First-principles data

Within DFT-r2SCAN, ScGa(BO₃)₂ (R3̄) is found to have a ΔE_f of -2.81 eV atom⁻¹.
Mg₂BeTeSe₂ (Imm2) (temperature: 300) was studied in Boltzmann equation in PET-MAD, on a structure that the potential relaxed and DFT didn't, where its direction-averaged lattice thermal conductivity at 300 K from the phonon BTE with a machine-learning interatomic potential equals 18.90 W m⁻¹ K⁻¹, its MLIP-BTE lattice thermal conductivity κ_L in the best-conducting direction at 300 K equals 22.24 W m⁻¹ K⁻¹, its lattice contribution to the thermal conductivity at 300 K, minimized over direction (Boltzmann equation, ML interatomic potential) equals 17.18 W m⁻¹ K⁻¹, its ratio of κ_L along the most conductive direction to that along the least conductive at 300 K (Boltzmann transport, ML interatomic potential) equals 1.29, its average lattice thermal conductivity without isotope scattering at 300 K from the Boltzmann transport equation with a machine-learned interatomic potential equals 20.80 W m⁻¹ K⁻¹ and its phonon ⟨Γ/ω⟩ at 300 K (MLIP, BTE) equals 0.60 %.